DFT results

- AlPO<sub>4</sub> (space group P2<sub>1</sub>, no. 4): r2SCAN+rVV10 ΔE<sub>f</sub> -2.87 eV atom⁻¹; vs observed: AlPO4 (phase not stated): formation enthalpy -2.9949 eV/atom (single crystal, 298 K)
- ordered Zr<sub>2</sub>Sn<sub>0.125</sub>Si<sub>0.875</sub> (space group I422, no. 97): r2SCAN meta-GGA ΔE<sub>f</sub> -0.78 eV atom⁻¹
- Ag2BeSnS4 (space group I-42m): r2SCAN meta-GGA ΔE<sub>f</sub> -0.51 eV atom⁻¹
- Zr<sub>2</sub>Fe<sub>3</sub>Si (space group P6<sub>3</sub>/mmc, no. 194): r2SCAN meta-GGA ΔE<sub>f</sub> -0.46 eV atom⁻¹
- MgRh<sub>3</sub>B<sub>2</sub> (space group P6/mmm, no. 191): r2SCAN meta-GGA ΔE<sub>f</sub> -0.51 eV atom⁻¹
- CaPbBi4Nb4O18 (space group Cm): HSE06 hybrid DFT ΔE<sub>f</sub> -2.15 eV atom⁻¹
- SrPdGa<sub>3</sub> (space group Cmcm, no. 63): r2SCAN meta-GGA ΔE<sub>f</sub> -0.66 eV atom⁻¹
- MgZrO<sub>3</sub> (space group I4/mcm, no. 140): HSE06 hybrid DFT ΔE<sub>f</sub> -2.85 eV atom⁻¹
- MnFe<sub>3</sub>Al<sub>4</sub> (space group P4/mmm, no. 123): r2SCAN meta-GGA ΔE<sub>f</sub> -0.28 eV atom⁻¹
- Tl3HgBr5 (space group I4/mcm): HSEsol ΔE<sub>f</sub> -0.77 eV atom⁻¹
- Ba<sub>9</sub>Ca<sub>17</sub>PdO<sub>27</sub> (space group P3m1, no. 156): DFT (PBEsol) ΔE<sub>f</sub> -2.70 eV atom⁻¹
- ordered CdTe<sub>0.5</sub>S<sub>0.5</sub> (space group P-4m2, no. 115): r2SCAN+rVV10 ΔE<sub>f</sub> -0.61 eV atom⁻¹